When Pt6Ir2Rh (Fmmm) is calculated with r2SCAN, the Vzz(Rh) is -1.43 ×10²¹ V/m² and the η of the EFG at Rh is 0.53.
When Y3Zn2In (P4/mmm) is calculated with r2SCAN, the Vzz(Zn) is 0.44 ×10²¹ V/m², the η of the EFG at Zn is 0.00, the Zn quadrupolar coupling constant CQ (absolute value) is 1.28 MHz, the highest nuclear quadrupole resonance frequency of zinc is 0.385 MHz, the Vzz(In) is -9.33 ×10²¹ V/m² and the η of the EFG at In is 0.00.
When Pd8AgSe2 (Cm) is calculated with r2SCAN, the Vzz(Ag) is 4.65 ×10²¹ V/m², the η of the EFG at Ag is 0.24, the Vzz(Se) is 3.03 ×10²¹ V/m² and the η of the EFG at Se is 0.24.
We ran r2SCAN on Ga2Nb5Ge (I4/mcm) and found that its Vzz(Ga) is 4.59 ×10²¹ V/m², its η of the EFG at Ga is 0.03, its Ga quadrupolar coupling constant CQ (absolute value) is 19.0 MHz, its highest nuclear quadrupole resonance frequency of gallium is 9.49 MHz, its Vzz(Ge) is 10.3 ×10²¹ V/m² and its η of the EFG at Ge is 0.00.
We ran r2SCAN on Ta10Al6B (P-31m) and found that its Vzz(Al) is -2.14 ×10²¹ V/m², its η of the EFG at Al is 0.87, its Al quadrupolar coupling constant CQ (absolute value) is 7.57 MHz, its highest nuclear quadrupole resonance frequency of aluminum is 2.05 MHz, its Vzz(B) is -0.24 ×10²¹ V/m² and its η of the EFG at B is 0.00.
When C14H14BrNO3 (P-1) is calculated with r²SCAN+rVV10, the Vzz(N) is -6.57 ×10²¹ V/m², the η of the EFG at N is 0.42, the N quadrupolar coupling constant CQ (absolute value) is 3.25 MHz, the highest nuclear quadrupole resonance frequency of nitrogen is 2.77 MHz, the Vzz(Br) is 67.9 ×10²¹ V/m² and the η of the EFG at Br is 0.08.
We ran r²SCAN+rVV10 on C26H28O2S4 (P-1) and found that its Vzz(O) is -14.6 ×10²¹ V/m², its η of the EFG at O is 0.06, its O quadrupolar coupling constant CQ (absolute value) is 9.04 MHz and its highest nuclear quadrupole resonance frequency of oxygen is 2.71 MHz.
When PtGdGe (Pnma) is calculated with r2SCAN, the Vzz(Gd) is 1.65 ×10²¹ V/m², the η of the EFG at Gd is 0.61, the Gd quadrupolar coupling constant CQ (absolute value) is 50.6 MHz, the highest nuclear quadrupole resonance frequency of gadolinium is 26.8 MHz, the Vzz(Ge) is 6.74 ×10²¹ V/m² and the η of the EFG at Ge is 0.11.
We ran r2SCAN on Nb4MgS8 (P63/mmc) and found that its Vzz(Mg) is -0.76 ×10²¹ V/m², its η of the EFG at Mg is 0.00, its Mg quadrupolar coupling constant CQ (absolute value) is 3.66 MHz and its highest nuclear quadrupole resonance frequency of magnesium is 1.10 MHz.
When RhZr10Sb5 (I422) is calculated with r2SCAN, the Vzz(Rh) is 7.12 ×10²¹ V/m² and the η of the EFG at Rh is 0.00.
When HfAgSi2O7 (C2) is calculated with r2SCAN, the Vzz(Si) is 1.21 ×10²¹ V/m² and the η of the EFG at Si is 0.91.
When Mn2Au4Zn3 (C2/m) is calculated with r2SCAN, the Vzz(Mn) is 1.56 ×10²¹ V/m², the η of the EFG at Mn is 0.03, the Mn quadrupolar coupling constant CQ (absolute value) is 12.4 MHz and the highest nuclear quadrupole resonance frequency of manganese is 3.73 MHz.
When Zr3Zn3N (Fd-3m) is calculated with r2SCAN, the Vzz(Zr) is -6.35 ×10²¹ V/m², the η of the EFG at Zr is 0.32, the Zr quadrupolar coupling constant CQ (absolute value) is 27.0 MHz, the highest nuclear quadrupole resonance frequency of zirconium is 7.95 MHz, the Vzz(N) is -0.56 ×10²¹ V/m² and the η of the EFG at N is 0.00.
We ran r2SCAN on TiNb3In (C2/m) and found that its Vzz(Ti) is 3.29 ×10²¹ V/m², its η of the EFG at Ti is 0.62, its Ti quadrupolar coupling constant CQ (absolute value) is 19.6 MHz and its highest nuclear quadrupole resonance frequency of titanium is 4.04 MHz.
When AcGdO3 (Pnma) is calculated with r2SCAN, the Vzz(Gd) is 6.17 ×10²¹ V/m², the η of the EFG at Gd is 0.60, the Gd quadrupolar coupling constant CQ (absolute value) is 189 MHz, the highest nuclear quadrupole resonance frequency of gadolinium is 100 MHz, the Vzz(Ac) is -32.7 ×10²¹ V/m² and the η of the EFG at Ac is 0.54.
We ran r2SCAN on Zn3Ba4Si (Pmm2) and found that its Vzz(Si) is -1.96 ×10²¹ V/m² and its η of the EFG at Si is 0.72.
When Sr2Pd6SiSb (C2/m) is calculated with r2SCAN, the Vzz(Sr) is 2.02 ×10²¹ V/m², the η of the EFG at Sr is 0.11, the Sr quadrupolar coupling constant CQ (absolute value) is 14.9 MHz, the highest nuclear quadrupole resonance frequency of strontium is 2.48 MHz, the Vzz(Si) is -4.93 ×10²¹ V/m² and the η of the EFG at Si is 0.31.
When demicheleite-(Cl) (BiSCl) (Pnma) is calculated with r²SCAN+rVV10, the Vzz(Bi) is -36.1 ×10²¹ V/m², the η of the EFG at Bi is 0.35, the Bi quadrupolar coupling constant CQ (absolute value) is 369 MHz, the highest nuclear quadrupole resonance frequency of bismuth is 60.8 MHz, the Vzz(S) is -4.25 ×10²¹ V/m² and the η of the EFG at S is 0.73.
When U2Tl3RbSe6 (C2/m) is calculated with r²SCAN+rVV10, the Vzz(Rb) is 5.68 ×10²¹ V/m², the η of the EFG at Rb is 0.87, the Rb quadrupolar coupling constant CQ (absolute value) is 18.3 MHz and the highest nuclear quadrupole resonance frequency of rubidium is 10.3 MHz.
We ran r2SCAN on OsNaRbF6 (P312) and found that its Vzz(Rb) is -3.24 ×10²¹ V/m², its η of the EFG at Rb is 0.01, its Rb quadrupolar coupling constant CQ (absolute value) is 10.4 MHz, its highest nuclear quadrupole resonance frequency of rubidium is 5.22 MHz, its Vzz(Na) is 0.83 ×10²¹ V/m² and its η of the EFG at Na is 0.04.
We ran r2SCAN on Ga12FeTb4 (Im-3m) and found that its Vzz(Fe) is 0.00 ×10²¹ V/m².
When BeMgLiH5 (C2/c) is calculated with r2SCAN, the Vzz(Li) is -0.24 ×10²¹ V/m², the η of the EFG at Li is 0.45, the Li quadrupolar coupling constant CQ (absolute value) is 0.235 MHz, the highest nuclear quadrupole resonance frequency of lithium is 0.122 MHz, the Vzz(Mg) is -2.08 ×10²¹ V/m² and the η of the EFG at Mg is 0.26.
When CrSb2 (C2/c) is calculated with r2SCAN, the Vzz(Cr) is 1.53 ×10²¹ V/m², the η of the EFG at Cr is 0.81, the Cr quadrupolar coupling constant CQ (absolute value) is 5.53 MHz, the highest nuclear quadrupole resonance frequency of chromium is 3.06 MHz, the Vzz(Sb) is -28.5 ×10²¹ V/m² and the η of the EFG at Sb is 0.88.
We ran r²SCAN+rVV10 on Sn5SrSe6 (C2/m) and found that its Vzz(Sr) is -0.26 ×10²¹ V/m², its η of the EFG at Sr is 0.16, its Sr quadrupolar coupling constant CQ (absolute value) is 1.95 MHz and its highest nuclear quadrupole resonance frequency of strontium is 0.325 MHz.